Simulation summary

Calculations on the (0001) surface of Ru3Co [P63/mmc] (6.2 Å film) with PBEsol yield an average DOS within approximately ±0.2 eV of the Fermi level of 1.208 states/eV per atom.